## Au5CuBi4(110) (I4, tetragonal), 12.1 Å thick film
GGA-PBEsol results
surface energy per unit area: 0.5 J m⁻²